Simulation summary

- YBi₂O₄Br [P4/mmm, tetragonal]: r2SCAN+rVV10 calculated band gap 1.71 eV
- ZnInON [Pca21]: hybrid DFT (HSE06) heat of formation -0.70 eV atom⁻¹
- Cd4Te2SeS [I-42m], interstitial H: the study of a defect (r2SCAN+rVV10, against HSE06's band edges) defect formation energy at mid-gap under the most favorable growth conditions 1.18 eV
- WMn₃B₄ [Pm, monoclinic]: DFT (r2SCAN) heat of formation -0.44 eV atom⁻¹
- In₂Al₄O₉ [P-3c1, trigonal], Ni in an interstitial position (Niᵢ): DFT (r2SCAN) (remark: may include the filling of a band, with the framework broken) binding energy of an extra nickel atom to the host lattice -5.55 eV
- Sr16Ge15MoO48 [Fm-3m]: r2SCANh (remark: the magnetic order is undecided) maximum local magnetic moment 1.04 μ_B, magnetization 0.03 T
- TiNb3Al2C2 [P3m1], (10-10) surface: DFT (r2SCAN) surface energy σ 2.16 J m⁻²
- SrCu₂GeS₄ [P3₂21, trigonal]: DD-r2SCANH with spin-orbit coupling minimum direct energy gap less the fundamental gap with the dielectric-dependent hybrid DD-r²SCANH 0.14 eV